Computed values

formula & space group & functional & remark & largest atomic spin magnetic moment [Bohr magnetons] \\
\hline
Mo6CoPt & Pm-3 & GGA-PBEsol & doubtful & 1.019 \\